1. wurtzite-structure GaN with 4.17% of its cation sites occupied by B, (0001) film, biaxial strain ε = -1%, one quasi-random cation arrangement in a Ga46B2N48 cell: HSE06 on r2SCAN+rVV10 geometries (remark: this method missed its lab check) calculated E_gap (counting any defect levels) 3.42 eV
2. amorphous InGaZnO4 surface at a coverage of 6.9 OH per nm², surface Ga atom (bonded to 4 O, and to F of the adsorbate; 1.1 Å below the adsorbate-free surface's top heavy atom) beside the adsorbed product of the step O-H* + WF6 → O-WF5* + HF, adsorbed at an areal density of 0.86/nm²: r2SCAN ΔSCF on r2SCAN+rVV10 geometries (remark: its lab check passed, but had no case like this; one small patch, and a learned potential made the glass; the surface is metastable, as it has a lower form; the product may have lower forms) Ga 2p3/2 CLS relative to the substrate component 0.74 eV, Ga 2p3/2 core-level shift excluding final-state screening, relative to the same line of the substrate 0.20 eV, final-state relaxation term in BE(Ga 2p3/2) − BE(substrate Ga 2p3/2) 0.54 eV
3. otherwise Cl-covered Si(001)-2×1, reaction B2H6(g) → BH3* + BH3(g) (dissociative adsorption) at the two atoms of one dimer (bare Si and bare Si), 2.36 nm² cell: r2SCAN+rVV10 (remark: not checked against measurements) ΔE_ads before reaction (negative if bound) -0.46 eV, reaction energy from separated reactants to separated products -0.16 eV
4. Ru(0001), with a quarter layer of O in hcp hollows (2×2), C atom (bonded to 2 H, C and Ga; one of 3 alike) of intact adsorbed GaEt3, coverage 0.99 per nm²: r2SCAN ΔSCF on r2SCAN+rVV10 geometries (remark: not checked against measurements; at best metastable, as a reacted form is lower) core-level C 1s binding-energy shift (relative to C bonded to 2 H, C and Ga in gaseous GaEt3, after adding the adsorbate-free surface's work function) -1.08 eV, initial-state part of the C 1s shift (relative to C bonded to 2 H, C and Ga in gaseous GaEt3, after adding the adsorbate-free surface's work function) 0.72 eV, final-state (screening) part of the C 1s shift (relative to C bonded to 2 H, C and Ga in gaseous GaEt3, after adding the adsorbate-free surface's work function) -1.80 eV